Simulation summary

vapor-phase conversion of SiF(CH₃)₃ and Al(CH₃)₃ into Si(CH₃)₄ and Al(CH₃)₂F by exchange of ligands; ωB97M-V//ωB97X-D3(BJ) (remark: not checked against measurements); Δ_rH(298 K) -43.2 kJ/mol; ΔG_r at 1 bar and 100 °C -39.7 kJ/mol; ΔG_r at 1 bar and 200 °C -39.2 kJ/mol; ΔG_r at 1 bar and 300 °C -38.7 kJ/mol; ΔG_r at 1 bar and 400 °C -38.3 kJ/mol
gas-phase protolysis Ru(CH3)Cp(CO)2 + HBr → RuCpBr(CO)2 + CH4; ωB97M-V//ωB97X-D3(BJ) (remark: this method missed its lab check on transition metals' reaction enthalpies); Δ_rH(298 K) -129.3 kJ/mol; ΔG_r at 1 bar and 100 °C -127.3 kJ/mol; ΔG_r at 1 bar and 200 °C -126.3 kJ/mol; ΔG_r at 1 bar and 300 °C -124.9 kJ/mol; ΔG_r at 1 bar and 400 °C -123.4 kJ/mol